Computed values

compound & space group & system & method & remark & result \\
\hline
L12 TiPt3 & Pm-3m & Zn substituting for Ti, 1 in 8 & DFT-r2SCAN & - & cell length a 3.916 Å; mean dopant–neighbour distance over the 12 closest atoms 2.793 Å; volumetric strain based on volume per atom -0.350 % \\
MgCd2SeTe2 & P1 & S substituting for Se (next to 2 Cd and 2 Mg), 1 in 6 & DFT-r2SCAN & - & cell length a 4.507 Å; cell length b 9.014 Å; lattice parameter c 10.02 Å; mean dopant–neighbour distance over the 4 closest atoms 2.557 Å; volumetric strain based on volume per atom -0.743 % \\
Ga₃AlAs₂Sb₂ & Cmm2 & - & DFT-r2SCAN & - & cell length a 8.356 Å; cell length b 8.361 Å; lattice parameter c 5.911 Å \\
CdHg₂STe₂ & C2 & - & DFT-r2SCAN & - & cell length a 7.669 Å; cell length b 4.757 Å; lattice parameter c 10.23 Å \\
RhSn2 & Fm-3m & Bi substituting for Sn, 1 in 16 & DFT-r2SCAN & - & cell length a 6.367 Å; mean dopant–neighbour distance over the 4 closest atoms 2.813 Å; volumetric strain based on volume per atom 0.994 % \\
CaNi₂In₂ & I4/mmm & - & DFT-r2SCAN & - & cell length a 4.344 Å; lattice parameter c 10.41 Å \\
In₂CuMnS₄ & I4̄2m & Tl substitutional on In, 1 out of 8 & DFT-r2SCAN & - & cell length a 5.787 Å; lattice parameter c 11.11 Å; mean dopant–neighbour distance over the 4 closest atoms 2.914 Å; volumetric strain based on volume per atom 1.276 % \\
Mg₃Cd₃S₅Te & Cm & - & DFT-r2SCAN & - & cell length a 15.42 Å; cell length b 4.189 Å; lattice parameter c 9.846 Å \\
Mo₃Al₈ & C2/m & Cd substitutional on Al (site 2 of 4), 1 out of 24 & DFT-r2SCAN & - & cell length a 9.232 Å; cell length b 3.645 Å; lattice parameter c 10.02 Å; mean dopant–neighbour distance over the 12 closest atoms 2.802 Å; volumetric strain based on volume per atom 0.917 % \\
Mg₂NiAg & Fm3̄m & - & DFT-r2SCAN & - & cell length a 6.330 Å; density ρ 5.635 g/cc; average nearest-neighbor distance ⟨d_NN⟩ 2.741 Å; min. internuclear distance 2.741 Å \\
MnPdNiAu & I4̄m2 & Pt substitutional on Ni, 1 out of 8 & DFT-r2SCAN & doubtful & cell length a 3.918 Å; lattice parameter c 7.588 Å; mean dopant–neighbour distance over the 12 closest atoms 2.775 Å; volumetric strain based on volume per atom 1.345 % \\
MgPtO₃ & R3c & Zn substitutional on Mg, 1 out of 8 & DFT-r2SCAN & - & cell length a 5.161 Å; lattice parameter c 13.72 Å; mean dopant–neighbour distance over the 6 closest atoms 2.102 Å; volumetric strain based on volume per atom 0.223 % \\
Cs2Te3 & Immm & - & DFT-r2SCAN & - & cell length a 4.456 Å; cell length b 8.918 Å; lattice parameter c 11.18 Å; density ρ 4.849 g/cc; average nearest-neighbor distance ⟨d_NN⟩ 3.413 Å; min. internuclear distance 3.081 Å \\
Mg₂CuAlSe₄ & I4̄2m & Ag substitutional on Mg, 1 out of 8 & DFT-r2SCAN & - & cell length a 5.731 Å; lattice parameter c 11.63 Å; mean dopant–neighbour distance over the 4 closest atoms 2.617 Å; volumetric strain based on volume per atom 0.140 % \\
NaSrBO₃ & P2₁/c & - & DFT-r2SCAN & - & cell length a 5.320 Å; cell length b 9.240 Å; lattice parameter c 6.034 Å \\
AlNbO₄ & P2/c & - & DFT-r2SCAN & - & cell length a 4.541 Å; cell length b 5.450 Å; lattice parameter c 4.867 Å \\